compound	symmetry	system	theory	remark	result
hydroxylated (-111) face of monoclinic-phase ZrO2 bearing 4.5 bridging OH groups per square nanometer	-	surface O atom (bonded to 3 Zr, and to Al of the adsorbate; 0.9 Å below the adsorbate-free surface's top heavy atom) beside the adsorbed product of the step O-H* + AlMe2Cl → O-AlMeCl* + CH4, coverage 0.75 × 10¹⁴ cm⁻²	r²SCAN+rVV10	the product may have lower forms	shortest O–Zr bond 2.19 Å; longest O–Zr bond length 2.43 Å; O(surface)-Al(adsorbate) bond distance 1.81 Å
B4 zinc monoxide	-	pair made of substitutional Na on the Zn site and substitutional Si on the Zn site, charge +1, C1 symmetry, local vibrational mode: the 3rd highest of 4	r2SCAN	its lab check passed, but had no case like this	mode frequency (harmonic) 816 cm^-1; ω_harm (defect ²⁸Si → ³⁰Si) 804 cm^-1
a shorted capacitor of polar (Pca21) Hf0.5Zr0.5O2 (111) between Re(0001) electrodes	-	6 cation planes thick, ordered alloy, hcp Re strained to fit the film, abrupt single-domain model, polarization counted from cubic fluorite, planes counted from the interface that the polarization points away from	r²SCAN+rVV10	not checked against measurements	out-of-plane polar cation–anion displacement in cation layer 1 0.16 Å; out-of-plane polar cation–anion displacement in cation layer 2 0.19 Å; out-of-plane polar cation–anion displacement in cation layer 3 0.18 Å; out-of-plane polar cation–anion displacement in cation layer 4 0.18 Å; out-of-plane polar cation–anion displacement in cation layer 5 0.17 Å; out-of-plane polar cation–anion displacement in cation layer 6 0.24 Å
acac* + H2O* → Hacac* + OH* on Cu(111)	-	Hacac: acetylacetone (enol), acac: acetylacetonate	r²SCAN+rVV10//rev-vdW-DF2	not checked against measurements	reaction energy relative to isolated adsorbed species, without coadsorbate interactions 0.00 eV
clean rutile TiO2(110)	-	ordered monolayer of the sulfonic acid C4H10O3S (R-SO3H → RSO3* + H*, R = butyl, H* on a surface anion), 5.23 molecules/nm², 2 per cell	rev-vdW-DF2	this kind of calculation missed its lab check; sensitive to the slab's thickness; such tilts were far too large; not every molecule is bonded to the surface; protons moved, so the layer isn't quite the equation's product	average tail tilt angle from the surface normal 22.5 deg
iridium	#225	(7 7 -1)-oriented surface, stepped surface with (110) terraces, unreconstructed	PBEsol	not checked against measurements	surface energy per unit area 3.27 J/m^2
a Si dangling bond (backed by two N and one O) near the interface of Si4O5N2 on Si(001)	-	1.9 Å into the amorphous Si4O5N2 from interface 1, total charge 0, reaction: Si-H + H2S → Si-SH + H2	HISS + transition-state theory with a kT/h prefactor	one path at one site in one model; an end point may not be fully relaxed; the products have a lower arrangement; not checked against measurements	log10 of the backward rate constant in s⁻¹, including ZPE correction, at 125 °C -15.7; log10 of the backward rate constant in s⁻¹, including ZPE correction, at 400 °C -3.8
4H-carborundum	#186	substitutional Cd on the Si site, 4H polytype, charge 0, spin 1, on the hexagonal site of Si, about Cs symmetry, nucleus: C with 3 Si at 1.84 to 1.86 Å and 1 Cd at 2.20 Å, with the most spin, mean of 3 alike	PBEsol on HSE06 geometries	-	A_iso(¹³C) 11.1 MHz; anisotropic ¹³C HFC A_aniso (A∥ = A_iso + 2A_aniso) 14.0 MHz; local spin population from Voronoi analysis 0.318 electrons
lattice diffusion of P in Ru	-	-	RPBE	the same calculation in r2SCAN missed its lab check	energy of P in the substitutional position above its ground-state configuration there 0.00 eV; E(P_Ru + V_Ru pair) − E(most stable P state there) 2.17 eV; relative energy of the P interstitial or interstitialcy, referenced to the most stable P state there 2.77 eV
bilayer of H-MoSeTe (Te-Mo-Se from the bottom) on H-MoSeTe (Se-Mo-Te from the bottom) sliding from AbA BcB to AbA CaC stacking	-	site order: bottom to top, uppercase = anion	optB86b-vdW	not checked against measurements; sensitive to the choice of valence shells	interlayer binding energy 24.28 meV Å⁻²; sliding activation barrier Ea 17.27 meV per unit cell; energy barrier per unit area for interlayer sliding 1.720 meV Å⁻²; maximum interlayer shear stress 442 MPa
V_Ga close to the coherent Al0.25Ga0.75N/GaN(0001) heterointerface, Al0.25Ga0.75N strained to GaN	-	4.2-Å depth in GaN relative to interface 2, (000-1) (N-polar) GaN face adjoining Al0.25Ga0.75N, bonded to 4 N atoms	HSE06	one site in one model; the defect moves or rebonds away from this site; includes a wider rearrangement of the stack; this method missed its lab check	disproportionation energy U_eff for 2 D^q → D^(q+1) + D^(q−1), q = +3 0.74 eV
β-ZrF4(100) with one added ZrF4 unit	-	ligand transfer F* + AlCl(CH3)2 → Cl* + AlF(CH3)2, which hands Cl to the added Zr atom (originally bonded to 6 F), 1.54 nm² cell	RPBE//r²SCAN+rVV10	r2SCAN+rVV10 missed its lab check on barriers; a higher saddle may lie on the way; a lower path may exist; the saddle may be that of another motion	intrinsic activation energy (relative to the adsorbed reactant) 0.32 eV; ETS relative to the separated reactants -0.15 eV; reverse barrier from the adsorbed products -0.07 eV; largest cumulative energy rise from any state to a later one on the reaction and desorption pathway 0.72 eV
amorphous In-Zn oxide (In:Zn = 1:3)	-	Zn atom (neighbours O at 1.95, 1.95, 2.01 and 2.04 Å; nearest metal Zn at 2.78 Å; 2.17 Å from the defect) at interstitial H (charge +1; as a hydroxyl; nearest metals Zn at 2.2 Å, Zn at 2.3 Å, Zn at 2.5 Å, Zn at 2.7 Å and Zn at 2.7 Å)	LAK on r²SCAN geometries	such values missed their lab check; a learned potential made the glass; the sign means little, as η is near 1	⁶⁷Zn NQCC (C_Q) 10.8 MHz; quadrupolar asymmetry parameter ηQ 0.96
bare Cu2O(111)	-	reaction ZnEt2 → ZnEt* + Et* (dissociative adsorption), A_cell = 1.24 nm²	RPBE//r²SCAN+rVV10	not checked against measurements; the reference surface relaxed to a lower form	ΔE_rxn (separated reactants → product) 0.18 eV; ΔE_rxn relative to the separated reactants, best site found -0.14 eV
Cu3Au-type ScIr3	-	-	PBEsol + Boltzmann transport	the same calculation in r2SCAN missed its lab check	phonon-limited electrical resistivity at 295 K 18.4 uOhm cm; phonon-limited electrical resistivity at 373 K 23.2 uOhm cm
bixbyite diindium trioxide	-	pair made of substitutional N on the O site and substitutional Sn on the In site, charge state 0, C1 symmetry	RPBE at r²SCAN's lattice	-	length of the defect's N-Sn bond 2.071 Å
In2O3 (Ia-3) with P on 3.12% of the In sites (9.5×10²⁰ cm⁻³)	-	periodic array of neutral dopants, site beside 6 O, at the undoped r2SCAN lattice, site symmetry 2, no spin-orbit coupling	r2SCAN	not checked against measurements	dopant-induced VB edge shift (host-core reference) -0.084 eV; Bloch spectral weight of the VB edge 74 %; P contribution to the valence band maximum 0.0 %; shift of the conduction band minimum on doping, referenced to the host atomic cores -0.154 eV; unfolded spectral weight of the conduction band minimum 91 %; percentage contribution of phosphorus to the conduction band minimum (CBM) 0.7 %
parallel bilayer of H-WTe2 on ZrS2 with its upper layer shifted 1/6 of the cell's long diagonal from AbC CaC stacking	-	sites lettered from the bottom, anions in capitals, strained to a common lattice, AbC AbA is at 1/3	r²SCAN+rVV10	not checked against measurements; rough, as the gap is nearly or fully closed	energy relative to AbC AbA stacking 51.06 meV per unit cell; interlayer separation measured between the facing planes of atoms 3.588 Å; ΔV (top vacuum − bottom vacuum) 464.1 mV
diamond-cubic germanium	-	Hg at a substitutional site, lowest-energy configuration for each charge state	DD-r²SCAN	the spin is unsure	relaxation volume of the defect with charge 0 10.2 Å3; strain derivative of the formation energy in charge state 0 under tensile biaxial strain in the (001) plane -61 meV/%; strain derivative of the defect formation energy for uniaxial stress along [110] (tensile strain positive), charge state 0, minimum over defect orientations -57 meV/%; strain derivative of the defect formation energy for uniaxial stress along [110] (tensile strain positive), charge state 0, maximum over defect orientations -3 meV/%
4H-SiC(11-20) with an overlayer of SiO2	-	O vacancy (charge 0; 2.0 Å into the amorphous SiO2 from the interface; nearest its centre are Si at 1.4 Å, Si at 1.6 Å and O at 2.1 Å) in a stack	PBEsol on HSE06 geometries	atoms' shifts narrowly missed their lab check; one small model of the interface	C 1s ΔBE due to the defect (initial state, single atom, r = 3.7 Å from the defect centre) -0.01 eV; O 1s ΔBE due to the defect (initial state, single atom, r = 3.9 Å from the defect centre) -0.03 eV; O 1s ΔBE due to the defect (initial state, single atom, r = 4.0 Å from the defect centre) 0.01 eV; O 1s ΔBE due to the defect (initial state, single atom, r = 4.1 Å from the defect centre) 0.00 eV; Si 2p ΔBE due to the defect (initial state, single atom, r = 4.1 Å from the defect centre) -0.03 eV
cubic gallium monoarsenide	-	interstitial Ga, lowest-energy configuration for each charge state	HSE06	-	elastic dipole P at charge +1, Fermi level at the valence band maximum, with Pij = P δij (positive for expansion of the host) 9.5 eV
amorphous In-Ga-Zn oxide (In:Ga:Zn = 3:2:1)	-	O atom (bonded to 1 In, 1 Ga and 1 Zn; 3.77 Å from the defect) at an O vacancy (charge +2; the missing O was bonded to 1 In, 1 Ga and 1 Zn; nearest metals Ga at 2.1 Å, Zn at 2.1 Å, In at 2.2 Å, Ga at 3.1 Å and Ga at 3.3 Å)	LAK on r²SCAN geometries	such values missed their lab check; a learned potential made the glass	¹⁷O quadrupole coupling C_Q (eQV_zz/h) 4.80 MHz
Ag interstitial in a-Zr2Al2O7	-	total charge 0, sample mean over the set of cells	DD-PBE0 on r²SCAN geometries	not checked against measurements; a learned potential made the glass; charge or spin leaves the guest in some cells	migration barrier over 10 Å from the lowest-energy site 2.35 eV
amorphous indium-zinc oxide (2:1 In:Zn)	-	In atom (bonded to 5 O at 2.01 to 2.21 Å), quenched sample no. 8, free of defects	HSE06 on r²SCAN geometries	such values missed their lab check, which had only other elements; a learned potential made the glass	¹¹⁵In quadrupole coupling C_Q (eQV_zz/h) 406 MHz
zirconium(IV) silicate	#141	substitutional Pd on the Si site	HSE06	-	nearest-neighbor Pd-O distance (charge state -2) 1.88 Å; Pd off-site displacement, q = -2 0.67 Å; nearest-neighbor Pd-O distance (charge state -3) 1.95 Å; Pd off-site displacement, q = -3 0.85 Å; nearest-neighbor Pd-O distance (charge state -4) 1.98 Å; Pd off-site displacement, q = -4 0.86 Å
a 6-layer stack of WS2 in AbA BcB CaC BcB AbA BcB stacking	-	sites lettered from the bottom, anions in capitals	HSE06 on r²SCAN+rVV10 geometries	not checked against measurements	CBM weight on layer 5 from the bottom 100 %; CBM weight on layer 6 from the bottom 0.00 %
near-interface In_Hf in an a-HfO2/a-InGaZn4O7 stack	-	1.1 Å from interface 2 in a-HfO2, coordinated by 6 O	HSE06	one site in one model; a metastable level; involves a charge at which the stack's own anions bond to each other; this method missed its lab check	ε(+1/0) − E_VBM, a-InGaZn4O7 1.69 eV; E_CBM(a-InGaZn4O7) − ε(+1/0) 0.78 eV; ε(+1/0) − E_VBM, a-HfO2 1.68 eV; E_CBM(a-HfO2) − ε(+1/0) 3.88 eV
θ-TaN(0001), with a full layer of NH in the places of the next N	-	Cl atom (in Cl3H2NTa; bonded to Ta; accepting 2 H bonds from N; one of 3 alike) of the adsorbed product of the step N-TaCl4* + NH2 → N-TaCl3(NH2)* + Cl (earlier: TaCl5 binds at N-H and loses Cl as HCl), coverage 1.12 × 10¹⁴ cm⁻²	r²SCAN+rVV10	an idealized termination; the product may have lower forms	bonded Cl–Ta distance 2.40 Å; shortest H-bond length H···A (accepted from N) 2.32 Å; vertical distance above the highest heavy atom of the adsorbate-free surface 2.9 Å
amorphous SiO2 with 4.1 OH per nm²	-	reaction O-H* + O-Fe(C5H5)* → (O)2Fe* + CpH (later ligand exchange; following O-H* + FeCp2 → O-Fe(C5H5)* + CpH; the grafted Fe is bonded to one O and one OH of the surface), 1.45 nm² cell	transition-state theory on rev-vdW-DF2//r²SCAN+rVV10	r2SCAN+rVV10 missed its lab check on barriers; a spin crossing wasn't calculated; a structure isn't fully relaxed; may be largely strain; one patch of a glass that a learned potential made; the path was followed in a higher electronic state	base-10 logarithm of the barrier-crossing rate constant in s⁻¹ at 100 °C -2.1; base-10 logarithm of the barrier-crossing rate constant in s⁻¹ at 200 °C 0.9; base-10 logarithm of the barrier-crossing rate constant in s⁻¹ at 300 °C 2.9; base-10 logarithm of the barrier-crossing rate constant in s⁻¹ at 400 °C 4.2
aluminium	#225	He interstitial defect, additional low-lying site, He in 4-fold Al coordination, offset by 1.72 Å from the nearest unrelaxed Al position	r2SCAN	-	nearest He–Al separation 2.13 Å
MoO2I2 on the (110) surface of molybdenum precovered with 10.7 NH species per nm²	-	slab cell with a surface area of 1.12 nm²	rev-vdW-DF2	this method missed its lab check on clean surfaces; the layer rearranges into a higher form than its reference, and a lower one may exist	adsorption energy, with more negative values meaning stronger binding -3.00 eV
amorphous indium-gallium oxide (2:1 In:Ga)	-	O atom (bonded to 2 In and 1 Ga; 3.64 Å from the defect) at an O vacancy (charge +2; the missing O was bonded to 1 In and 2 Ga; nearest metals Ga at 2.1 Å, Ga at 2.2 Å, In at 2.3 Å, Ga at 3.2 Å and In at 3.5 Å)	r2SCAN	not checked against measurements; a learned potential made the glass; without the cell's charged background, about 0.2 eV higher per unit of positive charge; with the core hole its sign may differ	initial-state oxygen 1s core-electron binding energy minus its mean value in the film without defects 0.61 eV; defect-induced initial-state shift in the O 1s binding energy of the same atom 0.06 eV